DFT results

PBEsol gives KLaCo3Ge3 (P4/nmm) a volume of 20.4 Å³ per atom.
r²SCAN gives BaHfV₂O₈ (C2/m) a volume of 16.3 Å³ per atom.